Compound & Space group & System & Theory & Remark & Surface energy [J/m²] \\
\hline
GaAgSr2(110) surface & P4/mmm & 5.4 Å thick & hybrid DFT (HSE06) & doubtful: it includes the strain energy of another functional's geometry & 0.43 \\
Pd2RhV2(001) surface & I4/mmm & 9.4 Å thick & MACE-MPA-0 (machine-learned potential) & - & 1.27 \\
ZnPt2Fe(110) surface & P4/mmm & 7.8 Å thick & WC & doubtful: it includes the strain energy of another functional's geometry & 2.28 \\
Cu2Ag(11-20) surface & P-3m1 & 6.7 Å thick & DFT (LDA) & - & 1.84 \\
Y4Zr3O12 & R-3 & (0001) surface, 8.8 Å film & SevenNet-0+D3(BJ) (machine-learned potential) & - & 1.16 \\
AuTi6As2(10-10) surface & P-62m & 6.1 Å thick & DFT (r2SCAN) & - & 1.97 \\
Cu4As(110) surface & I4/m & 12.3 Å thick & PET-OMat-S (machine-learned potential) & - & 1.38 \\
Fe5VTi4(101) surface & P4/mmm & 11.4 Å thick & PET-OMat-S (machine-learned potential) & - & 2.78 \\
La2AsSb(11-20) surface & P63/mmc & 11.0 Å thick & hybrid DFT (HSE06) & doubtful: it includes the strain energy of another functional's geometry & 0.95 \\
yttrium pentaphosphide (YP5) & P21/m & (001)-oriented surface, 10.3 Å thick & PET-OMat-S+D3(BJ) (machine-learned potential) & - & 1.60 \\
AgPt2Mg6(10-10) surface & P-3m1 & 11.9 Å thick & HSE12 & doubtful: it includes the strain energy of another functional's geometry & 1.12 \\
CuGd(110) surface & Pm-3m & 7.3 Å thick & DFT (r2SCAN) & - & 1.09 \\